r2SCAN run on La4NiRh3 (No. 25) finished: g(E_F) = 0.42 per eV per atom
r2SCAN run on Ti7Rh (No. 71) finished: g(E_F) = 1.07 per eV per atom
r2SCAN+rVV10 run on ordered SnSe0.75S0.25 (No. 13) finished: g(E_F) = 0.002 per eV per atom
r2SCAN run on Li6Ag5Zn (No. 12) finished: g(E_F) = 0.29 per eV per atom
r2SCAN+rVV10 run on La5AgBi3 (P63/mcm) finished: g(E_F) = 0.92 per eV per atom
r2SCAN run on La3PbC (Pm-3m) finished: g(E_F) = 0.49 per eV per atom
r2SCAN run on Mg2In7 (P-31m) finished: g(E_F) = 0.39 per eV per atom
r2SCAN run on Sr3Ni4Ir2 (No. 12) finished: g(E_F) = 0.58 per eV per atom
r2SCAN run on Ti3VRu2 (No. 123) finished: g(E_F) = 0.57 per eV per atom
r2SCAN run on Hf5Fe3 (No. 123) finished: g(E_F) = 0.64 per eV per atom
r2SCAN run on YPd4Zn2Al (No. 166) finished: g(E_F) = 0.39 per eV per atom
r2SCAN run on Nd2Co3Ga9 (No. 63) finished: g(E_F) = 0.40 per eV per atom